Calculated properties

According to r2SCAN+rVV10, Sr3YO4 (C2/m) has an energy width ΔE of the transparent range above the lowest plasmon resonance of 2.97 eV, a hyperbolic bandwidth of 0.00 eV, a metric chroma (C*) of 89, a CIE 1976 lightness (L*) of 52, an a* of 55 and a b* color value (+ yellow, − blue) of 71.
At the HSE06 hybrid DFT level, Cu2Ag2SnP10 (Cm) shows a theoretical E_g^dir of 0.91 eV, a ρ_calc of 4.48 g/cc and an E_compound − E_competing phases of 5 meV per atom.
According to Boltzmann equation in r2SCAN, MnGe2O6 (P42/mnm) (temperature: 300, grain: 20) (remark: without scattering by spins) has an average κ_L at 300 K (BTE, r2SCAN) of 35.73 W/m-K, a κ_lat along the lowest-conductivity axis (T = 300 K, BTE, r²SCAN) of 31.51 W/m-K, a max-to-min anisotropy ratio of the phonon thermal conductivity at 300 K from r²SCAN BTE calculations of 1.40 and a r2SCAN orientationally averaged lattice thermal conductivity κ_lat for 20 nm grains at 300 K of 10.1 W/m-K.
At the Boltzmann equation in PET-MAD, on a structure that the potential relaxed and DFT didn't level, Sc3GaO6 (Ia-3) (temperature: 300) shows a relative weight of the Wigner coherence term in κ_lat at 300 K (BTE with an ML interatomic potential) of 18.00 %, a Γ_4ph/Γ_total of heat-carrying modes (300 K, BTE, ML potential) of 3.0 %, a κ-weighted median phonon MFP (MLIP, BTE, 300 K) of 32.7 nm, an aa component of the lattice thermal conductivity tensor at 300 K (phonon Boltzmann equation, ML interatomic potential) of 6.14 W/m-K, a lattice thermal conductivity κ_b at 300 K from BTE calculations with an ML potential of 6.14 W/m-K and a MLIP-based BTE lattice thermal conductivity along c at 300 K of 6.14 W/m-K.